First-principles data

Cd7HgS4Se4 (space group P1), neutral S vacancy (site 2 of 4), 32-atom cell, from the pure elements / LDA (remark: doubtful: it includes the strain energy of another functional's geometry) / ΔEf 2.56 eV
BaFeCoP₂ (barium iron cobalt phosphide) (space group I-4m2, #119), neutral cobalt antisite on the iron site, 25-atom supercell, elemental reference states / rev-vdW-DF2 (remark: doubtful: it includes the strain energy of another functional's geometry) / ΔEf 0.11 eV
Sc₆IrO₁₂ (scandium iridium oxide) (space group R-3, #148), neutral iridium antisite on the scandium site, 38-atom supercell, elemental reference states / PET-OMat-S (machine-learned potential) / ΔEf 7.99 eV
CsCu₄Se₃ (cesium copper selenide) (space group P4/mmm, #123), neutral selenium vacancy (8-fold site), 32-atom supercell, elemental reference states / PET-MAD-S 1.6 (machine-learned potential) / ΔEf 1.51 eV
NaC₂O₂ (space group P2₁/c, #14), neutral sodium vacancy, 40-atom supercell, elemental reference states / PBEsol / ΔEf 3.38 eV
Cu₂SnCl₆ (copper tin chloride), neutral tin vacancy in a sheet, 36-atom supercell, elemental reference states / HSE06 (remark: doubtful: it includes the strain energy of another functional's geometry) / ΔEf 3.51 eV
Mg₃RhAl₃Si₂ (magnesium rhodium aluminum silicide) (space group P31m, #157), neutral silicon vacancy, 54-atom supercell, elemental reference states / PBEsol (remark: doubtful) / ΔEf 0.91 eV
YHfNi intermetallic (space group P4/nmm, #129), neutral yttrium vacancy, 24-atom supercell, elemental reference states / r²SCAN / ΔEf 3.06 eV
Ge2Si (space group C2221), neutral Ge-on-Si antisite, 24-atom cell, Ge-rich / PBEsol / ΔEf 0.32 eV
TiTa₄NbC₆ (titanium tantalum niobium carbide) (space group P3m1, #156), neutral tantalum vacancy (site 3 of 4), 48-atom supercell, elemental reference states / MS-B86bl (remark: doubtful: it includes the strain energy of another functional's geometry) / ΔEf 3.90 eV
Pb5Sn2S5Se2 (space group Cm), neutral S vacancy (site 5 of 5), 42-atom cell, from the pure elements / MS2 (remark: doubtful: it includes the strain energy of another functional's geometry) / ΔEf 2.25 eV
Ga₃N₂As (space group P6₃mc, #186), neutral gallium vacancy (next to 3 N), 48-atom supercell, elemental reference states / PBEsol (remark: doubtful) / ΔEf 1.30 eV
Mg₆Ag₂Ga intermetallic (space group P-3m1, #164), neutral gallium antisite on the silver site, 36-atom supercell, elemental reference states / LDA (remark: doubtful: it includes the strain energy of another functional's geometry) / ΔEf 0.39 eV
Pd₂Ni intermetallic (space group I4/mmm, #139), neutral hydrogen interstitial defect, in the palladium-rich limit, using a cell of 27 atoms / SevenNet-0 (machine-learned potential) / ΔEf -0.23 eV
Mn₄Co₃ intermetallic (space group R-3, #148), neutral cobalt antisite on the manganese site (next to 8 Mn), in the cobalt-rich limit, using a cell of 28 atoms / SevenNet-0 (machine-learned potential) / ΔEf 0.18 eV
WMoSSe2Te (space group P3m1), neutral S-on-W antisite (next to 6 Se), 48-atom cell, from the pure elements / r2SCAN+rVV10 / ΔEf 5.48 eV
FrTl₂In intermetallic (space group P2₁/m, #11), neutral indium vacancy, 32-atom supercell, elemental reference states / r²SCAN (remark: doubtful: it includes the strain energy of another functional's geometry) / ΔEf 0.42 eV
Mg₆Sn₅Bi intermetallic (space group C2/m, #12), neutral tin vacancy (site 1 of 3), 24-atom supercell, elemental reference states / r2SCAN+rVV10 (remark: doubtful: it includes the strain energy of another functional's geometry) / ΔEf 0.56 eV
YSc₃C₂S₂ (space group P3m1, #156), neutral carbon self-interstitial, 32-atom supercell, elemental reference states / PBEsol / ΔEf 1.29 eV
TbCuSi (terbium copper silicide) (space group P6₃/mmc, #194), neutral copper vacancy, 24-atom supercell, elemental reference states / PBEsol / ΔEf 1.33 eV
SnCl₂ (tin chloride) (space group C2/m, #12), neutral chlorine vacancy (site 2 of 3), in the chlorine-rich limit, using a cell of 27 atoms / MACE-MPA-0 (machine-learned potential) (remark: doubtful: it includes the strain energy of another functional's geometry) / ΔEf 2.55 eV
Ti₂TaNbC₂ (titanium tantalum niobium carbide) (space group P3m1, #156), neutral carbon vacancy (next to 3 Nb and 3 Ta), 48-atom supercell, elemental reference states / HSE06 (remark: doubtful: it includes the strain energy of another functional's geometry) / ΔEf 2.92 eV
BaAgAlH₆ (barium silver aluminum hydride) (space group F-43m, #216), neutral aluminum self-interstitial, 36-atom supercell, elemental reference states / vdW-DF (remark: doubtful: it includes the strain energy of another functional's geometry) / ΔEf 1.53 eV
BaCo₂Ga₉ intermetallic (space group P6/mmm, #191), neutral nitrogen interstitial defect, 24-atom supercell, elemental reference states / HSE06 (remark: doubtful: it includes the strain energy of another functional's geometry) / ΔEf 1.05 eV
Sc₄RuRh₂Sn intermetallic (space group R-3m, #166), neutral scandium vacancy (11-fold site), 32-atom supercell, elemental reference states / r²SCAN / ΔEf 2.40 eV
La₃Sc₂Ge₃ (lanthanum scandium germanide) (space group P6₃/mcm, #193), neutral germanium antisite on the scandium site, 32-atom supercell, elemental reference states / r²SCAN / ΔEf 0.15 eV
Ag₂In₂GeSe₆ (space group Cc, #9), neutral germanium vacancy, 44-atom supercell, elemental reference states / PET-MAD-S 1.6 (machine-learned potential) / ΔEf 2.49 eV
LaYNiCu (space group Amm2), neutral Y vacancy, 24-atom cell, from the pure elements / r2SCAN+rVV10 / ΔEf 2.55 eV
Mn₃Pt₁₂Sn intermetallic (space group P4/mmm, #123), neutral platinum vacancy (site 3 of 5), 32-atom supercell, elemental reference states / r²SCAN (remark: doubtful: it includes the strain energy of another functional's geometry) / ΔEf 1.63 eV
CaBi intermetallic (space group P4/mmm, #123), neutral bismuth vacancy, in the bismuth-rich limit, using a cell of 32 atoms / PET-OMat-S (machine-learned potential) / ΔEf 0.98 eV
Ti2SbS (space group R3m), neutral Sb vacancy, 52-atom cell, from the pure elements / SevenNet-0 (machine-learned potential) / ΔEf 1.18 eV
Hf₃Zr₄CN₆ (space group P1, #1), neutral nitrogen vacancy (site 2 of 6), 28-atom supercell, elemental reference states / HSE06 (remark: doubtful: it includes the strain energy of another functional's geometry) / ΔEf 3.10 eV